First-principles data

compound & symmetry & system & functional & remark & result \\
\hline
ScAuSn & - & (10$\bar{1}$0) surface slab, thickness ≈ 8 Å, indices referred to the ordered cell, Cu substituted for the outermost Au & r2SCAN meta-GGA & - & density of states within about 0.2 eV of the Fermi level 0.565 states/eV per atom \\
CsFeS$_{2}$O$_{8}$ & #147 & N on the O site (N$_{\mathrm{O}}$) (2-fold site), x_N = 12.5% & DFT-LDA & not the ground state & computed widest gap near the Fermi level 2.533 eV; computed gap between filled and empty levels 0.423 eV \\
beta-nickel pyrophosphate & - & neutral O vacancy defect (Vac$_{\mathrm{O}}$) (site 3 of 3), 33-atom simulation cell & HSE06 hybrid DFT & not the ground state & computed widest gap near the Fermi level 3.617 eV; computed gap between filled and empty levels 3.617 eV; net spin moment of the cell 12 μB; largest spin moment on one atom 1.794 μB \\
Cu2HgGeSTe3 & Cm & (010) surface, 4.2 Å film & DFT (PBEsol) & - & surface energy 0.4 J/m2 \\